First-principles data

KAgF₆ (#166) by DFT-LDA (remark: doubtful) => electron effective mass m* 1.88 mₑ